Calculated properties

We ran r2SCAN on the (0001) surface plane of zeta-Ti$_4$N$_3$ (slab: large) and found that its DFT-r2SCAN adsorption energy of atomic fluorine is -2.734 eV. When the (01$\bar{1}$2) surface plane of corundum-type titanium(III) oxide in R$\bar{3}$c, #167 is calculated with r2SCAN, the DFT-r2SCAN adsorption energy of atomic fluorine is -2.235 eV.